First-principles data

compound & symmetry & case & method & remark & result \\
\hline
Hf4TaN4 (hafnium tantalum nitride) & #87 & - & MACE-MPA-0 (machine-learned potential) & - & formation energy -1.53 eV per atom \\
intermetallic Hf4FeGa & #124 & - & HSE06 & - & DOS within ~0.4 eV of E_F 0.633 states/eV per atom \\
SrZn3 & Pmmn & (100) surface, 4.3 Å film & r2SCAN+SOC & doubtful & DOS within ~0.2 eV of E_F 0.720 states/eV per atom \\
Ba2Zn & I4/mcm & (101) surface, 11.0 Å film & LDA & - & E_surf 0.78 J/m2 \\
Ge3S2Se4 & - & sheet & r2SCAN+D3(BJ) & doubtful: the result may owe much to the strain of another method's geometry & E_vac − E_F 5.70 eV \\
AgTl3Te2 & P21/c & (010) surface, 11.1 Å film & r2SCAN & - & ionisation energy 4.72 eV \\
IrBiS & Pca21 & (100) surface, 12.3 Å film & rVV10 & doubtful: the gap is so narrow that the bands may be crossed or inverted & theoretical minimum direct band gap 0.251 eV \\
intermetallic CoAgAl & #107 & - & HSE06 & - & theoretical band gap 0.00 eV \\
HP2-silicon disulfide & #14 & Co_{Si} defect (site 3 of 3), 1/12 substitution & r2SCAN & - & total spin moment per cell 3 μB; maximum spin magnetic moment on a single atom 2.065 μB \\
ordered KHf0.5Zr0.5O3 & #8 & - & r2SCAN & - & θ_D^el 415.6 K \\
intermetallic V3Al & #223 & Ge_{Al} defect, 25% Ge substitution & LDA & - & DOS within ~0.4 eV of E_F 1.464 states/eV per atom; total spin moment per cell 0.001 μB; maximum spin magnetic moment on a single atom 0.000 μB \\
LaScRhSi2 (lanthanum scandium rhodium silicide) & #119 & (100)-oriented surface, 4.2 Å slab & LDA & doubtful & DOS within ~0.2 eV of E_F 0.769 states/eV per atom \\
intermetallic Y4RhAl & #216 & Ag_{Rh} defect, 1/4 substitution & HSE06 & - & substitutional energy 2.04 eV \\
intermetallic TaCoCuAl & #99 & (110)-oriented surface, 6.0 Å slab & HSE06 & - & E_vac − E_F 4.45 eV \\
intermetallic Au3CuIn & #14 & (001)-oriented surface, 12.5 Å slab & r2SCAN & - & mean NN distance 2.667 Å; slab thickness between the outermost nuclei 11.44 Å; separation of the closest pair of atoms 2.580 Å \\
SrAuAs (strontium gold arsenide) & #194 & (11-20)-oriented surface, 4.5 Å slab & LDA & - & theoretical band gap 0.83 eV \\